We ran PBEsol on Zn<sub>4</sub>SnPbGe<sub>2</sub>As<sub>8</sub> (No. 5) and found that its enthalpy of mixing ΔH<sub>mix</sub> from the I-4 end members Zn<sub>2</sub>SnGeAs<sub>4</sub> and Zn<sub>2</sub>PbGeAs<sub>4</sub> is 0.583 meV/atom.